Q: What does HSE06 with spin–orbit coupling give for CB electrons in Ba(SCN)Cl (space group P21/m, #11)?
A: The S at carrier concentration 1e+18 cm⁻³ and T = 900 K is -755 μV/K, the S at carrier concentration 1e+19 cm⁻³ and T = 900 K is -557 μV/K, the S at carrier concentration 1e+20 cm⁻³ and T = 900 K is -360 μV/K and the S at carrier concentration 1e+21 cm⁻³ and T = 900 K is -171 μV/K.

Q: What does r2SCAN with spin–orbit coupling give for electrons in Ca3Al3SbSi2O14 (space group P321)?
A: The S at carrier concentration 1e+18 cm⁻³ and T = 900 K is -554 μV/K, the S at carrier concentration 1e+19 cm⁻³ and T = 900 K is -357 μV/K and the S at carrier concentration 1e+20 cm⁻³ and T = 900 K is -172 μV/K.

Q: What does r2SCAN with spin–orbit coupling give for electrons in Pb3O4 (space group Pbam)?
A: The S at carrier concentration 1e+18 cm⁻³ and T = 900 K is -632 μV/K, the S at carrier concentration 1e+19 cm⁻³ and T = 900 K is -436 μV/K, the S at carrier concentration 1e+20 cm⁻³ and T = 900 K is -244 μV/K and the S at carrier concentration 1e+21 cm⁻³ and T = 900 K is -88 μV/K.

Task: estimate the HSE06 with spin–orbit coupling result for CB electrons in BiAlO3 (space group R3m, #160).
Answer: S at carrier concentration 1e+18 cm⁻³ and T = 900 K -608 μV/K, S at carrier concentration 1e+19 cm⁻³ and T = 900 K -411 μV/K, S at carrier concentration 1e+20 cm⁻³ and T = 900 K -219 μV/K and S at carrier concentration 1e+21 cm⁻³ and T = 900 K -74 μV/K

Q: What does r2SCAN with spin–orbit coupling give for CB electrons in Sr2PbO4 (strontium orthoplumbate) (space group Pbam, #55)?
A: The S at carrier concentration 1e+18 cm⁻³ and T = 900 K is -525 μV/K, the S at carrier concentration 1e+19 cm⁻³ and T = 900 K is -328 μV/K and the S at carrier concentration 1e+20 cm⁻³ and T = 900 K is -150 μV/K.

Task: estimate the HSE06 with spin–orbit coupling result for CB electrons in orthorhombic caesium lead bromide.
Answer: S at carrier concentration 1e+18 cm⁻³ and T = 900 K -662 μV/K, S at carrier concentration 1e+19 cm⁻³ and T = 900 K -464 μV/K, S at carrier concentration 1e+20 cm⁻³ and T = 900 K -267 μV/K and S at carrier concentration 1e+21 cm⁻³ and T = 900 K -88 μV/K

Q: What does r2SCAN with spin–orbit coupling give for CB electrons in BaIn2O4 (space group Pnma, #62)?
A: The S at carrier concentration 1e+18 cm⁻³ and T = 900 K is -476 μV/K, the S at carrier concentration 1e+19 cm⁻³ and T = 900 K is -282 μV/K and the S at carrier concentration 1e+20 cm⁻³ and T = 900 K is -116 μV/K.

Q: What does r2SCAN with spin–orbit coupling give for free holes in Ag2GeF6 (silver hexafluorogermanate) (space group P21/c, #14) (remark: The holes are so heavy that they may hop rather than move in bands, which the calculation assumes)?
A: The S at carrier concentration 1e+18 cm⁻³ and T = 900 K is 893 μV/K, the S at carrier concentration 1e+19 cm⁻³ and T = 900 K is 695 μV/K, the S at carrier concentration 1e+20 cm⁻³ and T = 900 K is 496 μV/K and the S at carrier concentration 1e+21 cm⁻³ and T = 900 K is 298 μV/K.